compound, space group, method, result
Ra2Sc2O5, Pbam, r²SCAN, density 6.98 g/cm³; energy above competing phases 22 meV/atom; cohesive energy 6.12 eV/atom
Ga3O3(AsO4), R3m, strained cells' stresses (r2SCAN), "longitudinal modulus, as AMSET was given it 249 GPa"
ThFe4Co, P-6m2, r²SCAN, largest atomic moment 2.73 μB; magnetisation 1.39 T; size of the spin polarisation at Fermi level 56 %; lead of parallel spins over the best other order 90 meV per magnetic atom
spinel CdRh2O4, -, a thermal average over PBEsol's bands (fitted to HSE06's), electrons' conductivity mass on HSE06's bands 0.650 mₑ